Relaxed structures from a DFT study of Mg on Ga's site next to O on P's site in GaP (F-43m)

They can include metastable forms, forms that only their symmetry keeps from distorting, and reference structures, such as a clean host or a free molecule. Many lattices were held, and may come from another functional. Learned potentials proposed many of the starting structures, and made any amorphous part.

A supercell with the defect (31 Ga, 1 Mg, 1 O and 31 P atoms), relaxed in r2SCAN:
64
Lattice="0 0 10.9039 0 10.9039 0 -10.9039 0 0" pbc="T T T"
Ga -8.203 8.159 0.018
Ga -0.004 10.893 0.002
Ga -2.663 2.791 0.124
Mg -0.254 5.18 0.271
P -9.593 1.42 1.342
P -4.038 6.768 1.344
P -4.065 1.385 1.393
P -6.83 4.093 1.359
P -9.564 6.799 1.371
P -1.361 9.525 1.365
P -6.809 9.551 1.362
O -1.464 3.975 1.477
Ga -8.206 0.024 2.724
Ga -5.478 2.731 2.721
Ga -0.134 2.793 2.658
Ga -2.663 5.328 2.661
Ga -8.185 5.495 2.711
Ga -10.864 8.175 2.718
Ga -5.433 8.155 2.726
Ga -2.725 10.881 2.725
P -9.593 4.11 4.032
P -1.344 6.765 4.038
P -6.823 1.365 4.088
P -1.391 1.383 4.069
P -4.066 4.059 4.067
P -6.804 6.808 4.094
P -4.088 9.532 4.091
P -9.543 9.551 4.096
Ga -10.902 0.01 5.442
Ga -8.206 2.729 5.428
Ga -5.438 5.457 5.438
Ga -2.725 8.154 5.432
Ga -2.725 2.727 5.475
Ga -0.004 5.45 5.462
Ga -8.177 8.177 5.452
Ga -5.459 10.902 5.454
P -9.543 1.355 6.804
P -4.088 1.362 6.825
P -6.811 4.091 6.808
P -1.361 4.087 6.83
P -9.541 6.814 6.817
P -4.091 6.808 6.806
P -6.815 9.539 6.817
P -1.361 9.542 6.814
Ga -8.178 -0.001 8.178
Ga -2.726 0.02 8.202
Ga -10.865 2.733 8.18
Ga -5.434 2.726 8.202
Ga -8.205 5.435 8.199
Ga -2.712 5.493 8.184
Ga -5.451 8.179 8.177
Ga -0.017 8.15 8.206
P -6.804 1.357 9.547
P -6.82 6.816 9.54
P -9.541 9.539 9.542
P -4.09 9.549 9.548
P -1.344 1.414 9.591
P -9.565 4.08 9.556
P -4.038 4.108 9.588
P -1.364 6.787 9.568
Ga -5.437 0.015 10.898
Ga -8.185 2.741 10.86
Ga -5.464 5.455 10.901
Ga -2.711 8.171 10.863

A supercell with the defect (31 Ga, 1 Mg, 1 O and 31 P atoms), relaxed in HSE06:
64
Lattice="0 0 10.9039 0 10.9039 0 -10.9039 0 0" pbc="T T T"
Ga -8.202 8.157 0.017
Ga -0.002 10.894 0.003
Ga -2.662 2.792 0.126
Mg -0.256 5.182 0.27
P -9.594 1.421 1.344
P -4.036 6.768 1.344
P -4.066 1.385 1.392
P -6.83 4.093 1.359
P -9.566 6.797 1.369
P -6.81 9.549 1.361
P -1.362 9.526 1.364
O -1.468 3.97 1.482
Ga -8.205 0.023 2.723
Ga -5.477 2.73 2.722
Ga -0.137 2.796 2.656
Ga -2.662 5.326 2.66
Ga -8.185 5.494 2.711
Ga -10.866 8.173 2.717
Ga -5.433 8.154 2.725
Ga -2.725 10.881 2.725
P -9.593 4.108 4.031
P -1.345 6.764 4.037
P -6.823 1.365 4.088
P -1.39 1.384 4.068
P -4.066 4.06 4.067
P -6.804 6.809 4.093
P -4.088 9.532 4.09
P -9.544 9.552 4.094
Ga -10.902 0.01 5.442
Ga -8.205 2.729 5.429
Ga -5.439 5.456 5.439
Ga -2.724 8.153 5.433
Ga -2.725 2.727 5.474
Ga -0.002 5.449 5.462
Ga -8.177 8.177 5.452
Ga -5.457 10.902 5.454
P -9.544 1.357 6.804
P -4.088 1.362 6.824
P -6.811 4.091 6.808
P -1.362 4.087 6.83
P -9.541 6.814 6.816
P -4.091 6.809 6.806
P -6.815 9.539 6.816
P -1.361 9.542 6.814
Ga -8.177 0 8.178
Ga -2.724 0.019 8.202
Ga -10.866 2.735 8.182
Ga -5.433 2.727 8.202
Ga -8.203 5.436 8.2
Ga -2.712 5.492 8.184
Ga -0.016 8.15 8.206
Ga -5.451 8.179 8.177
P -6.805 1.359 9.547
P -6.819 6.817 9.54
P -9.541 9.539 9.542
P -4.091 9.55 9.546
P -1.344 1.415 9.592
P -9.566 4.083 9.559
P -4.036 4.107 9.588
P -1.363 6.787 9.569
Ga -5.438 0.014 10.899
Ga -8.186 2.741 10.862
Ga -5.462 5.454 10.902
Ga -2.712 8.171 10.863

A supercell with the defect (31 Ga, 1 Mg, 1 O and 31 P atoms), relaxed in PBEsol:
64
Lattice="0 0 10.9039 0 10.9039 0 -10.9039 0 0" pbc="T T T"
Ga -8.2 8.16 0.016
Ga -0.004 10.893 0.003
Ga -2.666 2.79 0.126
Mg -0.261 5.171 0.281
P -9.593 1.421 1.341
P -4.038 6.77 1.343
P -4.068 1.383 1.395
P -6.833 4.094 1.358
P -9.565 6.801 1.367
P -1.362 9.524 1.364
P -6.809 9.551 1.36
O -1.47 3.965 1.487
Ga -8.205 0.025 2.723
Ga -5.479 2.732 2.721
Ga -0.138 2.793 2.66
Ga -2.665 5.325 2.662
Ga -8.186 5.497 2.71
Ga -10.865 8.175 2.719
Ga -5.433 8.155 2.726
Ga -2.724 10.88 2.725
P -9.593 4.112 4.031
P -1.343 6.766 4.038
P -6.823 1.365 4.087
P -1.39 1.379 4.073
P -4.068 4.057 4.07
P -6.804 6.808 4.094
P -4.088 9.532 4.091
P -9.542 9.552 4.096
Ga -10.9 0.008 5.444
Ga -8.206 2.729 5.427
Ga -5.437 5.459 5.437
Ga -2.724 8.154 5.432
Ga -2.725 2.727 5.476
Ga -0.004 5.449 5.463
Ga -8.177 8.178 5.451
Ga -5.458 10.902 5.454
P -9.542 1.356 6.804
P -4.088 1.36 6.825
P -6.809 4.092 6.805
P -1.362 4.088 6.832
P -9.54 6.814 6.816
P -4.09 6.809 6.806
P -6.815 9.539 6.817
P -1.36 9.541 6.815
Ga -8.177 0.001 8.178
Ga -2.724 0.019 8.202
Ga -10.865 2.733 8.181
Ga -5.433 2.726 8.201
Ga -8.2 5.436 8.196
Ga -2.712 5.495 8.185
Ga -5.451 8.18 8.176
Ga -0.014 8.152 8.204
P -6.804 1.358 9.547
P -6.82 6.817 9.539
P -9.54 9.54 9.542
P -4.09 9.549 9.547
P -1.343 1.414 9.59
P -9.565 4.085 9.555
P -4.038 4.11 9.586
P -1.358 6.787 9.569
Ga -5.437 0.015 10.897
Ga -8.185 2.741 10.859
Ga -5.464 5.454 10.902
Ga -2.712 8.171 10.861

A supercell with the defect (31 Ga, 1 Mg, 1 O and 31 P atoms), relaxed in RPBE:
64
Lattice="0 0 10.9039 0 10.9039 0 -10.9039 0 0" pbc="T T T"
Ga -8.205 8.155 0.015
Ga -0.004 10.892 0.003
Ga -2.67 2.786 0.113
Mg -0.258 5.173 0.279
P -9.589 1.419 1.34
P -4.039 6.772 1.342
P -4.069 1.382 1.392
P -6.833 4.093 1.359
P -9.576 6.791 1.357
P -6.813 9.544 1.362
P -1.362 9.524 1.364
O -1.463 3.974 1.478
Ga -8.205 0.024 2.721
Ga -5.478 2.732 2.72
Ga -0.125 2.789 2.663
Ga -2.67 5.339 2.666
Ga -8.187 5.5 2.707
Ga -10.864 8.174 2.715
Ga -5.433 8.154 2.725
Ga -2.724 10.881 2.724
P -9.589 4.112 4.033
P -1.343 6.769 4.04
P -6.823 1.365 4.087
P -1.388 1.38 4.072
P -4.069 4.061 4.07
P -6.804 6.808 4.094
P -4.088 9.533 4.091
P -9.542 9.552 4.094
Ga -10.902 0.008 5.444
Ga -8.205 2.731 5.428
Ga -5.44 5.455 5.441
Ga -2.723 8.155 5.432
Ga -2.724 2.728 5.475
Ga -0.004 5.449 5.464
Ga -8.177 8.178 5.45
Ga -5.457 10.903 5.453
P -9.542 1.358 6.805
P -4.087 1.361 6.824
P -6.813 4.09 6.811
P -1.363 4.088 6.832
P -9.54 6.815 6.816
P -4.089 6.81 6.807
P -6.815 9.54 6.816
P -1.36 9.539 6.817
Ga -8.177 0.002 8.177
Ga -2.723 0.019 8.201
Ga -10.864 2.737 8.182
Ga -5.433 2.727 8.201
Ga -8.205 5.437 8.201
Ga -2.708 5.497 8.187
Ga -0.015 8.148 8.208
Ga -5.451 8.18 8.176
P -6.804 1.358 9.548
P -6.819 6.817 9.539
P -9.54 9.54 9.541
P -4.089 9.549 9.547
P -1.343 1.412 9.587
P -9.576 4.095 9.565
P -4.039 4.11 9.584
P -1.346 6.775 9.58
Ga -5.441 0.011 10.901
Ga -8.187 2.745 10.856
Ga -5.464 5.454 10.902
Ga -2.708 8.169 10.859
